Calculated properties

We ran HSE06 on Ge<sub>2</sub>SiF<sub>8</sub> in C2/m, #12 and found that its calculated band gap is 6.1 eV. When Ti2VTe6 in C2/m is calculated with HSE06, the calculated band gap is 0.0 eV. We ran r²SCAN on Pd5Pt6Au in Immm and found that its calculated band gap is 0.0 eV. We ran HSE06 on Cs<sub>3</sub>Ag(SeO<sub>4</sub>)<sub>2</sub> in P-3m1, #164 and found that its calculated band gap is 4.4 eV.